Simulation summary

Formula, Space group, Theory, Result
In2GaAlO6, Cm, HSE06@PBE, computed energy gap 3.46 eV
Sr3NP, Pm-3m, GGA-PBEsol, E_form -0.85 eV/atom